## (100) surface of Si0.5Ge0.5 in the 2×1 reconstruction with one F at each end of every dimer, etch step F2(g) → F (on a further Si) + F (on the site's neighbour Ge and a further Ge), with the surface's Ge-Ge parted (the first reaction of F2 near the Si-Ge back bond of (*Ge)2(*GeF)SiF), at a site with one Si that starts bonded to F at 1.59, Ge at 2.38, Ge at 2.39 and Ge at 2.46 Å, 1.22 nm² cell
rev-vdW-DF2//r2SCAN+rVV10 results
remark: r2SCAN+rVV10 missed its lab check on barriers; another bond may react more easily; one random arrangement of the alloy
activation barrier relative to the adsorbed reactants: 0.02 eV
barrier height relative to the separated reactants: -0.14 eV
energy barrier for the reverse reaction: 5.01 eV
overall activation barrier ΔE‡ (largest uphill difference between any state and a subsequent one): 0.02 eV